Calculated properties

In2Ga2PAs3 (space group R3m), (11-20) surface, 6.1 Å film / DFT (LDA) / average distance from each atom to its closest neighbor: 2.442 angstrom / slab thickness d between the centres of the outermost atoms: 4.784 angstrom / smallest interatomic separation: 2.332 angstrom
Sn3SeTe2 (space group P-3m1, trigonal), (10-10) facet, film 3.8 angstroms in thickness / DFT-PBEsol / average distance from each atom to its closest neighbor: 2.844 angstrom / slab thickness d between the centres of the outermost atoms: 2.178 angstrom / smallest interatomic separation: 2.790 angstrom